{"formula": "tetragonal NbNaK₂Se₄(100)", "sg": "I-42m, No. 121", "case": "12.0 Å thick", "xc": "HISS", "CBM depth below vacuum [eV]": 3.66}
{"formula": "tetragonal HfGeO₄(100)", "sg": "I4₁/amd, No. 141", "case": "10.0 Å thick", "xc": "TASK", "CBM depth below vacuum [eV]": 2.38}
{"formula": "tetragonal ZnCN₂(110)", "sg": "I-42d, No. 122", "case": "6.2 Å thick", "xc": "HISS", "remark": "doubtful: the cells may differ in a second way, such as a distortion that only some of them made, so their differences needn't come from the stated change", "CBM depth below vacuum [eV]": 2.01}
{"formula": "monoclinic SrGeV₂O₈(100)", "sg": "C2/m, No. 12", "case": "4.2 Å thick", "xc": "MGGAC", "CBM depth below vacuum [eV]": 5.62}
{"formula": "B4PAs2Sb", "sg": "R3m", "case": "(11-20) surface, 8.5 Å film", "xc": "HSE06", "CBM depth below vacuum [eV]": 4.46}
{"formula": "EuVO4", "sg": "I41/a", "case": "(001) surface, 8.5 Å film", "xc": "HSE06", "CBM depth below vacuum [eV]": 5.45}
{"formula": "In2PAs", "sg": "Pmc21", "case": "(010) surface, 21.9 Å film", "xc": "r2SCAN", "CBM depth below vacuum [eV]": 4.31}
{"formula": "orthorhombic NbAgCs₂S₄(010)", "sg": "Fddd, No. 70", "case": "7.0 Å thick", "xc": "HSE06", "CBM depth below vacuum [eV]": 2.10}
{"formula": "hexagonal GeO₂(10-11)", "case": "6.9 Å thick", "xc": "r2SCAN+D3(BJ)", "CBM depth below vacuum [eV]": 5.70}
{"formula": "trigonal Zn₂MgP₂(11-20)", "sg": "P-3m1, No. 164", "case": "9.8 Å thick", "xc": "TASK", "CBM depth below vacuum [eV]": 2.94}
{"formula": "trigonal Zn₂MgN₂(11-20)", "sg": "P-3m1, No. 164", "case": "6.6 Å thick", "xc": "HSE06", "CBM depth below vacuum [eV]": 3.25}
{"formula": "SrCaTe4", "sg": "P4/nbm", "case": "(100) surface, 3.4 Å film", "xc": "HSE06", "CBM depth below vacuum [eV]": 3.56}
{"formula": "triclinic NiY₆Br₁₀(010)", "sg": "P-1, No. 2", "case": "8.1 Å thick", "xc": "r2SCAN+rVV10", "CBM depth below vacuum [eV]": 3.30}
{"formula": "tetragonal InTl₄Br₅(110)", "sg": "I4/m, No. 87", "case": "7.3 Å thick", "xc": "HSE06", "CBM depth below vacuum [eV]": 2.40}
{"formula": "YSeF", "sg": "P63/mmc", "case": "(11-20) surface, 9.9 Å film", "xc": "PBEsol", "CBM depth below vacuum [eV]": 4.15}
{"formula": "orthorhombic Al₂Se₃(110)", "sg": "Imm2, No. 44", "case": "7.3 Å thick", "xc": "PBEsol", "CBM depth below vacuum [eV]": 3.94}